Calculated properties

Calculations on Cu on Ge's site in zinc-blende GeSi (F-43m) with hybrid DFT (HSE06) (remark: this charge state isn't settled) yield a distance from the Cu atom to its nearest neighbour, Si (charge +1) of 2.29 Å and a displacement of the Cu atom from the lattice site (charge +1) of 0.14 Å.